First-principles data

Ni2Si (Pnma), Na migration by the vacancy mechanism, on Ni's site, paired with a vacancy of Ni, axes b < a < c
functional: DFT (r2SCAN)
Bader charge of Na (in the lowest state): 0.75 e
magnetic moment of Na (in the lowest state): 0 μB
relaxation volume (in the lowest state): 3.5 Å³
shortest Na-Si distance (in the lowest state): 2.56 Å
shortest Na-Ni distance (in the lowest state): 2.60 Å